Relaxed structures from a DFT study of these cases:
- N on O's site with added H near the interface of amorphous Al2O3 on amorphous InGaZnO4
- N on O's site near the interface of amorphous Al2O3 on amorphous InGaZnO4

They can include metastable forms and reference structures, such as a clean host or a free molecule. Learned potentials proposed many of the starting structures, and made any amorphous part.

A periodic cell (Al52Ga20HIn20NO157Zn20, charge +6), relaxed in r2SCAN:
271
Lattice="11 0 0 0 11 0 0 0 25.6374" pbc="T T T"
O 7.606 9.544 0.245
O 0.337 9.965 0.244
Ga 8.282 3.877 0.432
O 5.56 7.186 0.374
In 2.611 3.989 0.574
Zn 3.68 0.551 0.715
Zn 7.105 0.351 0.791
Ga 5.707 5.376 1.081
In 3.548 7.541 1.146
In 9.449 9.158 1.09
O 6.026 3.326 1.199
O 8.926 5.46 1.151
O 1.4 7.77 1.183
In 10.95 6.201 1.261
O 3.869 5.41 1.43
O 9.141 2.736 1.619
O 3.361 9.848 1.629
O 3.223 2.232 1.667
Zn 0.033 2.942 1.691
O 0.495 1.026 1.771
Zn 1.485 9.701 1.884
O 0.962 4.528 2.209
O 5.815 0.368 2.339
O 8.769 10.749 2.386
Ga 5.763 2.199 2.582
O 9.648 7.648 2.582
O 6.383 5.702 2.847
Zn 8.428 5.956 3.011
Ga 10.357 0.391 3.061
O 4.308 7.754 3.121
Ga 2.857 2.076 3.452
Zn 8.828 2.969 3.509
O 0.373 9.816 3.505
In 4.259 9.94 3.534
O 7.143 2.171 3.823
O 0.996 6.771 3.753
O 4.587 2.791 3.908
Zn 4.946 4.809 3.92
Ga 1.334 4.93 4.008
Ga 10.72 8.084 4.032
In 7.341 0.007 4.115
O 2.941 0.444 4.243
O 9.355 4.632 4.256
Zn 2.827 7.194 4.256
O 1.646 3.063 4.363
In 6.013 7.408 4.359
O 10.092 1.552 4.458
O 6.002 9.478 4.52
O 3.191 5.281 4.626
O 7.934 6.986 4.98
Zn 1.581 10.285 5.028
O 2.911 8.891 5.139
O 8.751 10.094 5.395
Ga 5.714 2.527 5.486
O 6.14 4.343 5.512
Zn 0.115 2.994 5.623
O 0.832 4.923 5.925
In 8.235 5.065 5.921
O 10.678 8.245 5.852
O 6.587 1.007 5.953
O 5.096 6.888 6.217
In 9.73 0.593 6.391
In 2.784 4.106 6.404
O 4.156 2.44 6.642
In 8.631 8.319 6.585
Zn 0.255 6.55 6.705
O 0.771 10.814 6.721
In 3.791 8.292 6.939
Zn 2.74 0.951 7.036
O 9.724 2.657 7.016
O 1.511 2.549 7.158
Zn 5.63 5.379 7.345
O 9.369 6.364 7.322
O 4.128 10.408 7.32
O 1.699 7.657 7.611
In 6.266 10.865 7.613
Ga 0.709 9.254 7.744
O 7.379 4.5 7.781
O 7.009 8.898 7.815
O 8.367 0.471 8.041
O 3.966 4.587 8.165
In 8.016 2.589 8.393
Ga 4.329 2.666 8.6
O 10.034 9.067 8.585
O 6.021 1.881 8.688
In 0.212 3.046 8.706
Zn 8.578 5.588 8.924
O 4.138 8.286 9.04
O 3.229 1.139 9.096
Ga 3.782 10.194 9.21
O 1.846 9.757 9.257
O 9.418 3.895 9.526
O 5.875 6.034 9.524
Zn 2.103 7.696 9.599
In 6.238 8.152 9.598
O 10.824 1.258 9.736
In 9.293 10.905 9.806
Zn 1.531 0.517 9.999
O 5.563 10.373 9.955
O 1.575 3.872 10.058
Ga 4.294 5.218 10.07
Ga 9.854 7.908 10.109
O 8.202 7.072 10.161
O 4.345 3.365 10.422
O 0.355 6.961 10.42
O 8.068 1.521 10.55
Zn 6.111 1.331 10.575
O 2.97 6.388 10.761
O 9.602 9.402 11.221
Ga 2.723 2.937 11.252
Zn 6.919 5.763 11.299
In 9.144 3.02 11.438
In 1.082 5.321 11.545
O 3.316 9.245 11.625
O 2.126 1.255 11.692
O 5.889 8.26 11.907
O 5.09 5.726 12.038
Ga 4.145 7.364 11.953
Zn 4.954 10.303 12.027
O 5.215 1.219 12.237
O 10.879 3.467 12.325
O 8.001 4.551 12.262
O 2.578 4.092 12.685
Ga 9.997 9.478 12.997
Ga 1.086 1.047 13.133
Ga 2.25 9.08 13.118
O 10.31 0.316 13.175
Zn 4.264 4.598 13.407
O 0.465 8.428 13.544
O 0.452 5.666 13.581
O 3.286 7.598 13.587
Ga 6.532 8.454 13.637
Ga 5.98 1.849 13.746
O 7.838 2.167 13.716
O 8.442 8.569 13.708
Al 7.702 4.058 13.931
O 5.919 10.153 13.922
Al 0.166 3.982 14.014
O 1.885 10.638 14.021
O 5.863 3.699 14.062
O 0.834 2.314 14.414
In 9.567 1.585 14.711
Al 0.601 6.988 14.684
H 8.551 8.399 14.674
O 9.512 3.753 14.836
O 7.503 5.564 14.917
O 5.784 7.635 15.197
O 4.172 5.688 15.314
O 5.141 1.271 15.358
Al 3.735 7.51 15.377
O 3.571 9.413 15.418
Al 5.029 10.483 15.386
O 9.552 10.132 15.638
O 2.029 6.787 15.685
Al 5.88 5.555 15.76
Al 2.075 10.312 15.787
O 3.101 3.355 15.851
O 10.271 7.03 15.864
O 0.76 4.246 16.027
N 8.665 10.94 16.021
Al 1.498 2.464 16.143
Al 2.555 5.067 16.104
Al 8.566 6.329 16.163
O 2.276 0.911 16.411
Al 4.625 2.66 16.421
O 8.274 8.131 16.369
O 0.74 9.393 16.526
O 10.579 1.907 16.611
Al 10.105 3.683 16.686
O 5.747 4.027 16.75
Al 10.064 8.64 16.7
Al 6.56 8.167 16.865
O 5.656 9.774 16.891
O 8.831 4.85 17.143
O 8.125 10.653 17.094
O 6.757 6.307 17.244
O 7.647 2.365 17.439
O 4.054 7.607 17.373
Al 7.256 4.011 17.665
O 2.624 5.184 17.895
O 2.887 10.139 17.897
O 4.332 1.889 18.002
Al 4.344 9.236 17.985
O 1.598 2.561 18.125
Al 2.673 0.992 18.25
Al 1.244 9.489 18.305
Al 7.742 0.991 18.379
O 10.27 3.429 18.538
Al 2.923 6.803 18.496
O 10.271 8.963 18.542
Al 10.882 1.758 18.692
Al 1.321 4.258 18.749
O 1.478 7.791 18.675
O 6.728 8.31 18.651
O 0.893 0.181 18.862
O 0.166 5.598 18.889
O 9.342 0.751 19.02
Al 7.221 6.612 19.062
O 8.988 6.694 19.149
O 6.366 0.324 19.285
O 7.444 4.6 19.335
Al 9.483 4.913 19.275
Al 10.776 7.261 19.298
Al 5.037 1.517 19.571
Al 9.573 10.149 19.735
O 4.618 9.305 19.751
Al 6.425 9.537 19.866
O 3.491 0.74 20.058
O 3.597 6.67 20.135
O 1.948 4.199 20.437
O 6.089 6.322 20.396
O 8.078 9.777 20.449
O 0.494 1.92 20.495
O 6.064 2.619 20.597
O 1.875 9.631 20.679
Al 0.936 0.204 20.774
Al 6.214 4.575 20.845
O 9.786 4.73 21.006
O 0.047 7.423 21.025
Al 3.568 10.106 21.024
Al 2.987 5.415 21.183
Al 4.973 7.467 21.22
O 10.422 10.394 21.196
Al 1.298 2.991 21.581
O 6.207 8.781 21.551
O 4.449 4.5 21.667
Al 1.57 8.138 21.814
Al 0.064 5.781 21.89
O 3.533 8.474 22.045
Al 6.872 1.911 22.066
O 1.839 6.301 22.193
Al 7.659 9.609 22.159
O 7.22 4.839 22.349
O 8.497 2.458 22.423
O 1.138 0.392 22.539
Al 8.956 4.33 22.54
O 3.998 0.014 22.62
O 2.716 2.492 22.578
O 6.875 0.184 22.652
O 0.442 4.021 22.711
Al 4.178 3.37 23.006
O 5.092 6.723 23.019
Al 10.653 10.282 22.987
O 9.77 6.003 23.129
O 9.072 9.178 23.12
O 5.696 2.491 23.215
Al 2.582 0.862 23.314
O 0.752 8.837 23.307
Al 6.54 5.868 23.657
Al 4.141 8.093 23.681
Al 5.404 10.954 23.715
Al 9.28 7.521 23.843
Al 8.97 1.929 24.079
O 10.159 0.637 24.242
O 7.544 7.259 24.153
O 5.407 9.251 24.227
O 9.417 3.698 24.381
Al 0.209 4.027 24.442
O 4.117 3.58 24.745
O 2.844 8.058 24.798
O 2.279 0.544 24.971
O 6.647 4.722 25.048
Al 5.793 2.737 25.079
Al 1.057 8.407 25.07
O 5.273 0.898 25.21
O 7.59 1.998 25.189
Al 6.58 8.336 25.21
O 1.063 5.272 25.281
O 10.273 7.708 25.291
O 0.736 2.644 25.392
Al 0.597 0.796 25.563

A periodic cell (Al52Ga20HIn20NO157Zn20, charge +6), relaxed in r2SCAN:
271
Lattice="11 0 0 0 11 0 0 0 25.6374" pbc="T T T"
O 7.612 9.542 0.233
O 0.345 9.961 0.242
Ga 8.271 3.861 0.431
O 5.567 7.191 0.356
In 2.612 3.992 0.575
Zn 3.696 0.551 0.705
Zn 7.086 0.342 0.758
Ga 5.714 5.386 1.072
O 8.934 5.442 1.136
In 3.559 7.543 1.128
In 9.453 9.153 1.087
O 6.051 3.321 1.193
O 1.409 7.764 1.168
In 10.958 6.194 1.252
O 3.879 5.413 1.415
O 9.144 2.718 1.604
O 3.38 9.835 1.601
O 3.232 2.234 1.651
Zn 0.034 2.936 1.682
O 0.508 1.024 1.771
Zn 1.505 9.698 1.874
O 0.974 4.515 2.2
O 5.821 0.366 2.314
O 8.792 10.733 2.391
Ga 5.794 2.192 2.58
O 9.669 7.632 2.569
O 6.4 5.693 2.835
Zn 8.447 5.942 3.004
Ga 10.378 0.378 3.065
O 4.336 7.745 3.099
Ga 2.875 2.074 3.438
Zn 8.853 2.954 3.503
O 0.397 9.803 3.494
In 4.288 9.931 3.504
O 1.025 6.76 3.728
O 7.172 2.149 3.815
O 4.609 2.781 3.897
Zn 4.973 4.799 3.922
Ga 1.357 4.92 3.999
Ga 10.748 8.07 4.016
In 7.369 10.996 4.114
O 2.963 0.43 4.194
O 9.376 4.62 4.242
Zn 2.856 7.186 4.237
In 6.044 7.399 4.343
O 1.67 3.054 4.366
O 10.119 1.548 4.456
O 6.029 9.467 4.496
O 3.214 5.273 4.617
O 7.962 6.972 4.973
Zn 1.618 10.284 5.008
O 2.943 8.887 5.11
O 8.781 10.094 5.396
Ga 5.709 2.51 5.491
O 6.162 4.32 5.505
Zn 0.139 2.996 5.63
O 10.707 8.232 5.833
O 6.575 0.985 5.94
O 0.853 4.923 5.91
In 8.267 5.051 5.918
O 5.117 6.872 6.192
In 9.758 0.596 6.393
In 2.803 4.117 6.409
O 4.152 2.44 6.642
In 8.668 8.311 6.583
Zn 0.28 6.546 6.704
O 0.81 10.821 6.698
In 3.829 8.296 6.909
O 9.728 2.673 7.009
Zn 2.734 0.951 7.061
O 1.523 2.58 7.193
Zn 5.649 5.365 7.321
O 9.398 6.343 7.32
O 4.14 10.404 7.313
O 1.74 7.654 7.575
In 6.278 10.843 7.606
Ga 0.741 9.247 7.71
O 7.394 4.5 7.772
O 7.033 8.873 7.799
O 8.371 0.472 8.018
O 3.999 4.59 8.18
In 8.015 2.585 8.391
O 10.054 9.05 8.52
Ga 4.334 2.667 8.608
O 6.023 1.888 8.685
In 0.194 3.063 8.717
Zn 8.575 5.591 8.926
O 4.175 8.265 9.007
O 3.253 1.13 9.093
O 1.872 9.753 9.222
Ga 3.808 10.174 9.211
O 9.399 3.887 9.558
O 5.946 6.027 9.559
Zn 2.184 7.709 9.559
In 6.277 8.148 9.6
O 10.844 1.23 9.655
In 9.304 10.895 9.777
O 5.612 10.344 9.903
Zn 1.548 0.504 9.981
Ga 4.375 5.215 10.103
Ga 9.909 7.924 10.079
O 1.475 3.889 10.153
O 8.261 7.076 10.173
O 4.305 3.366 10.44
O 0.427 6.986 10.356
Zn 6.116 1.272 10.55
O 8.065 1.49 10.526
O 3.047 6.409 10.764
O 9.733 9.429 11.16
Ga 2.686 2.936 11.266
In 9.106 2.986 11.449
Zn 6.994 5.819 11.367
In 1.222 5.454 11.537
O 3.356 9.238 11.548
O 2.103 1.254 11.675
O 5.941 8.269 11.944
Ga 4.224 7.384 11.986
O 5.13 5.717 12.063
Zn 5.024 10.217 12.053
O 5.228 1.134 12.207
O 8.029 4.528 12.312
O 10.812 2.926 12.493
O 2.542 4.101 12.708
Ga 0.89 1.13 13.013
Ga 2.207 9.102 12.989
Ga 9.892 9.367 12.997
O 10.229 0.205 13.265
Zn 4.263 4.582 13.407
O 0.488 8.351 13.411
O 0.344 5.534 13.485
O 3.293 7.668 13.564
Ga 5.969 1.761 13.722
O 8.519 8.414 13.678
Ga 6.729 8.466 13.7
O 7.813 2.122 13.764
O 1.83 10.665 13.876
O 5.815 3.609 14.01
Al 0.153 3.85 14.007
Al 7.638 3.999 13.955
O 5.935 10.112 13.969
O 0.847 2.22 14.515
Al 0.562 6.93 14.544
In 9.543 1.528 14.739
O 9.507 3.702 14.879
O 7.456 5.515 14.934
O 4.141 5.706 15.294
O 5.787 7.622 15.251
O 5.134 1.24 15.353
Al 3.677 7.533 15.356
Al 5.011 10.453 15.402
O 3.504 9.449 15.473
O 1.973 6.747 15.581
Al 1.978 10.364 15.61
O 10.272 7.029 15.746
O 9.31 10.13 15.7
Al 5.841 5.649 15.785
O 3.118 3.359 15.853
Al 8.617 6.343 16.026
Al 1.551 2.451 16.147
O 0.764 4.201 16.052
Al 2.536 5.069 16.082
N 8.584 10.976 16.23
Al 4.678 2.686 16.345
O 2.322 0.883 16.389
O 0.653 9.468 16.426
O 8.258 8.037 16.523
Al 9.988 8.598 16.616
O 10.512 1.866 16.716
Al 10.086 3.68 16.684
O 5.753 4.046 16.672
Al 6.538 8.145 16.909
O 5.615 9.78 16.935
O 8.878 4.93 17.149
O 6.663 6.238 17.334
O 3.95 7.642 17.351
O 8.299 10.741 17.442
O 7.677 2.491 17.463
Al 7.236 4.165 17.626
O 2.575 5.199 17.874
O 4.425 1.944 17.97
Al 4.23 9.271 17.968
O 1.645 2.481 18.134
O 2.768 10.22 18.051
Al 2.846 1.052 18.174
Al 1.122 9.51 18.193
Al 7.636 1.146 18.444
O 10.397 3.499 18.541
Al 2.861 6.822 18.493
O 10.204 8.888 18.462
Al 10.95 1.8 18.647
Al 1.266 4.278 18.73
O 1.45 7.857 18.668
O 6.682 8.291 18.676
O 0.372 0.006 18.932
O 0.169 5.664 18.918
Al 7.219 6.629 19.094
O 6.316 0.388 19.318
O 7.469 4.605 19.348
Al 9.484 4.96 19.278
O 8.966 6.708 19.276
Al 10.735 7.306 19.313
O 9.173 1.127 19.41
Al 5.024 1.594 19.6
O 4.599 9.351 19.729
Al 9.681 10.197 19.656
Al 6.419 9.579 19.813
O 3.481 0.818 20.024
O 3.593 6.688 20.106
H 9.185 1.509 20.311
O 8.114 9.849 20.32
O 1.954 4.204 20.404
O 6.084 6.321 20.418
O 0.538 1.913 20.46
O 6.087 2.657 20.602
O 1.853 9.705 20.747
Al 0.861 0.199 20.831
Al 6.231 4.591 20.847
O 9.817 4.695 21
O 0.05 7.469 21.037
Al 3.558 10.148 20.996
Al 2.994 5.428 21.154
Al 4.984 7.501 21.195
O 10.318 10.461 21.258
O 6.252 8.811 21.492
Al 1.328 3.001 21.563
O 4.445 4.506 21.658
Al 1.576 8.165 21.82
Al 0.079 5.795 21.869
O 3.547 8.492 22.02
Al 6.866 1.928 22.076
Al 7.717 9.647 22.055
O 1.848 6.316 22.168
O 8.527 2.424 22.366
O 7.234 4.828 22.354
Al 8.974 4.346 22.535
O 3.993 0.035 22.595
O 6.883 0.194 22.61
O 1.085 0.448 22.579
O 2.731 2.49 22.561
O 0.478 4.027 22.699
Al 4.174 3.386 23.004
O 5.105 6.739 22.997
Al 10.621 10.283 23.032
O 9.78 6.008 23.104
O 9.052 9.168 23.105
O 5.695 2.512 23.21
Al 2.571 0.868 23.312
O 0.752 8.859 23.311
Al 6.539 5.87 23.65
Al 4.142 8.095 23.66
Al 5.411 10.947 23.683
Al 9.276 7.518 23.831
Al 8.975 1.929 24.063
O 7.552 7.241 24.156
O 5.409 9.252 24.203
O 10.129 0.621 24.274
O 9.42 3.695 24.338
Al 0.218 4.02 24.425
O 4.111 3.578 24.742
O 2.844 8.05 24.774
O 2.287 0.542 24.971
O 6.633 4.72 25.038
Al 5.791 2.746 25.073
Al 1.06 8.405 25.066
O 5.285 0.894 25.181
O 7.59 2.014 25.159
Al 6.587 8.34 25.184
O 1.065 5.264 25.273
O 10.274 7.707 25.276
O 0.727 2.634 25.377
Al 0.602 0.791 25.568

A periodic cell (Al52Ga20HIn20NO157Zn20, charge +5, net moment 1 μB), relaxed in r2SCAN:
271
Lattice="11 0 0 0 11 0 0 0 25.6374" pbc="T T T"
O 7.62 9.544 0.24
O 0.348 9.962 0.246
O 5.578 7.193 0.383
Ga 8.289 3.86 0.45
In 2.621 3.987 0.58
Zn 3.689 0.552 0.712
Zn 7.099 0.341 0.79
Ga 5.718 5.381 1.089
In 3.558 7.542 1.14
In 9.461 9.154 1.096
O 6.048 3.322 1.21
O 8.931 5.449 1.158
O 1.408 7.767 1.175
In 10.959 6.197 1.266
O 3.88 5.415 1.412
O 9.161 2.725 1.631
O 3.38 9.838 1.613
O 3.23 2.23 1.663
Zn 0.053 2.93 1.704
O 0.505 1.014 1.773
Zn 1.504 9.7 1.884
O 0.976 4.523 2.209
O 5.827 0.365 2.338
O 8.789 10.732 2.399
Ga 5.799 2.192 2.599
O 9.668 7.635 2.58
O 6.393 5.688 2.856
Zn 8.44 5.946 3.027
Ga 10.377 0.374 3.075
O 4.322 7.741 3.116
Ga 2.875 2.068 3.451
Zn 8.859 2.952 3.527
O 0.397 9.801 3.506
In 4.279 9.926 3.522
O 1.024 6.76 3.742
O 7.176 2.149 3.835
O 4.608 2.772 3.915
Zn 4.976 4.791 3.953
Ga 1.355 4.917 4.011
Ga 10.744 8.068 4.031
In 7.364 10.994 4.136
O 2.947 0.42 4.201
O 1.65 3.047 4.349
O 9.369 4.623 4.26
Zn 2.853 7.179 4.267
In 6.026 7.394 4.371
O 10.113 1.534 4.47
O 6.024 9.461 4.498
O 3.209 5.261 4.628
O 7.947 6.969 4.987
Zn 1.609 10.275 5.037
O 2.941 8.883 5.136
O 8.775 10.089 5.414
Ga 5.708 2.506 5.517
O 6.158 4.315 5.528
Zn 0.137 2.978 5.631
O 10.694 8.223 5.843
O 0.853 4.915 5.924
In 8.252 5.046 5.934
O 6.56 0.969 5.955
O 5.09 6.866 6.213
In 9.749 0.585 6.422
In 2.8 4.112 6.43
In 8.658 8.309 6.609
O 4.15 2.43 6.655
Zn 0.271 6.54 6.717
O 0.791 10.8 6.722
In 3.811 8.295 6.95
O 9.722 2.66 7.008
Zn 2.736 0.94 7.089
O 1.516 2.546 7.159
O 9.389 6.34 7.319
O 4.117 10.403 7.349
Zn 5.652 5.398 7.395
O 1.719 7.651 7.601
In 6.264 10.851 7.644
O 7.396 4.498 7.793
O 7.002 8.87 7.798
Ga 0.718 9.242 7.756
O 8.367 0.465 8.055
O 3.981 4.582 8.18
In 8.027 2.587 8.413
Ga 4.337 2.67 8.618
O 10.031 9.04 8.556
O 6.028 1.887 8.688
In 0.217 3.055 8.71
Zn 8.6 5.591 8.938
O 4.151 8.274 9.046
O 3.24 1.135 9.125
O 1.845 9.74 9.261
Ga 3.786 10.171 9.259
O 9.425 3.889 9.535
O 5.896 6.038 9.51
Zn 2.118 7.669 9.593
In 6.258 8.156 9.614
O 10.832 1.238 9.659
In 9.294 10.904 9.831
O 5.607 10.366 9.915
Zn 1.522 0.495 10.008
O 1.595 3.877 10.036
Ga 4.338 5.223 10.123
Ga 9.88 7.929 10.144
O 8.225 7.082 10.163
O 4.362 3.36 10.438
O 0.361 6.92 10.363
Zn 6.107 1.314 10.571
O 8.067 1.529 10.552
O 2.994 6.398 10.78
Ga 2.722 2.929 11.239
O 9.72 9.44 11.21
Zn 6.973 5.845 11.343
In 9.14 3.017 11.456
In 1.095 5.32 11.538
O 3.343 9.287 11.573
O 2.088 1.268 11.682
O 5.91 8.271 11.923
O 5.117 5.737 12.021
Ga 4.181 7.391 11.965
Zn 5.036 10.229 12.069
O 5.22 1.156 12.229
O 10.887 3.49 12.296
O 8.013 4.559 12.26
O 2.593 4.096 12.658
Ga 2.242 9.136 13.05
O 10.285 0.32 13.135
Ga 1.035 1.046 13.117
Ga 9.877 9.434 13.083
Zn 4.269 4.6 13.382
O 0.507 8.462 13.463
O 0.478 5.663 13.572
O 3.303 7.672 13.572
O 8.513 8.323 13.562
Ga 5.991 1.819 13.715
O 7.837 2.166 13.739
Ga 6.737 8.455 13.676
Al 7.674 4.045 13.912
O 5.951 10.107 13.939
O 5.846 3.661 13.964
Al 0.127 3.984 13.998
O 1.922 10.683 13.998
O 0.81 2.327 14.401
Al 0.642 7.052 14.6
In 9.554 1.488 14.754
O 9.488 3.749 14.821
O 7.452 5.569 14.884
O 4.148 5.699 15.272
O 5.798 7.614 15.252
O 5.197 1.272 15.392
Al 3.737 7.551 15.362
O 3.579 9.453 15.444
Al 5.076 10.461 15.398
O 9.496 10.099 15.476
Al 5.846 5.639 15.745
O 2.035 6.825 15.654
O 3.047 3.381 15.827
O 10.321 7.115 15.755
Al 2.067 10.35 15.759
N 8.426 10.871 15.788
Al 8.693 6.387 15.91
O 0.734 4.282 16.032
Al 1.439 2.489 16.131
Al 2.523 5.106 16.063
O 2.255 0.951 16.42
Al 4.545 2.669 16.384
O 8.272 8.004 16.529
O 0.731 9.432 16.486
O 10.574 1.946 16.614
H 7.046 2.21 16.597
O 5.766 3.968 16.615
Al 9.981 8.73 16.584
Al 10.075 3.734 16.673
Al 6.569 8.154 16.904
O 5.646 9.761 16.92
O 8.814 4.958 17.031
O 8.078 10.66 17.049
O 7.559 2.416 17.395
O 6.587 6.176 17.377
O 4.033 7.635 17.367
Al 7.199 4.303 17.608
O 2.674 5.222 17.866
O 2.848 10.165 17.915
O 4.297 1.937 17.997
Al 4.303 9.265 17.963
O 1.543 2.617 18.141
Al 1.184 9.495 18.244
Al 7.774 0.895 18.293
Al 2.631 1.006 18.254
O 10.025 3.392 18.502
Al 2.936 6.838 18.497
O 10.273 8.969 18.516
Al 10.833 1.809 18.688
O 1.471 7.797 18.667
O 6.718 8.29 18.685
Al 1.44 4.306 18.759
O 0.862 0.207 18.86
O 0.176 5.532 18.895
O 9.322 0.799 19.049
Al 7.239 6.63 19.098
O 6.364 0.359 19.241
O 9.002 6.658 19.239
O 7.46 4.57 19.345
Al 9.478 4.882 19.331
Al 10.774 7.242 19.268
Al 5.031 1.538 19.552
O 4.611 9.341 19.733
Al 9.58 10.165 19.698
Al 6.416 9.565 19.838
O 3.485 0.768 20.054
O 3.618 6.679 20.136
O 2.015 4.212 20.449
O 6.115 6.315 20.435
O 8.073 9.809 20.416
O 0.489 1.958 20.493
O 6.05 2.626 20.605
O 1.871 9.659 20.706
Al 0.919 0.228 20.76
Al 6.228 4.569 20.856
O 9.823 4.692 21.046
O 0.073 7.406 21.005
Al 3.566 10.124 21.01
Al 3.02 5.443 21.215
Al 4.994 7.479 21.219
O 10.409 10.406 21.182
O 6.211 8.802 21.533
Al 1.324 3.005 21.579
O 4.47 4.512 21.698
Al 1.573 8.154 21.801
Al 0.085 5.785 21.904
O 3.548 8.484 22.032
Al 6.878 1.911 22.057
Al 7.671 9.623 22.125
O 1.86 6.323 22.21
O 8.499 2.456 22.43
O 7.231 4.834 22.365
O 1.121 0.421 22.534
O 4 0.017 22.618
O 6.882 0.187 22.643
O 2.736 2.485 22.573
Al 8.961 4.331 22.563
O 0.507 4.043 22.728
Al 4.193 3.36 23.012
O 5.1 6.738 23.024
Al 10.651 10.289 22.971
O 9.781 6.01 23.132
O 9.07 9.179 23.101
O 5.71 2.482 23.222
Al 2.578 0.858 23.306
O 0.751 8.847 23.3
Al 6.541 5.87 23.663
Al 4.142 8.11 23.67
Al 5.411 10.961 23.707
Al 9.283 7.529 23.838
Al 8.978 1.928 24.08
O 10.158 0.63 24.247
O 7.551 7.258 24.154
O 5.414 9.259 24.225
O 9.436 3.696 24.377
Al 0.228 4.023 24.447
O 4.126 3.566 24.751
O 2.848 8.067 24.79
O 2.285 0.538 24.966
Al 5.805 2.739 25.087
O 6.644 4.722 25.053
Al 1.06 8.41 25.065
O 5.291 0.895 25.213
O 7.604 2.008 25.198
Al 6.588 8.341 25.204
O 1.073 5.27 25.291
O 10.276 7.711 25.287
O 0.744 2.636 25.395
Al 0.603 0.789 25.564
